Computed values

When bis(ethylcyclopentadienyl)ruthenium adsorbed on a full inhibitor layer of pivalic acid (bound by tBuCOOH + OH* → C5H9O2* + H2O; 2.8 per nm²), less one molecule per cell, on amorphous SiO2 with 4.1 OH per nm² (1.45 nm² cell) is calculated with transition-state theory on HSE06-D3(BJ)//r2SCAN+rVV10 (remark: not checked against measurements; one patch of a glass that a learned potential made; the slab has a lower form; with estimated vibrations), the Arrhenius activation energy of molecular desorption (250 °C) is 0.91 eV, the log10 of the rate constant of molecular desorption in s⁻¹ (150 °C) is 7.4, the log10 of the rate constant of molecular desorption in s⁻¹ (250 °C) is 9.5 and the log10 of the rate constant of molecular desorption in s⁻¹ (350 °C) is 10.9.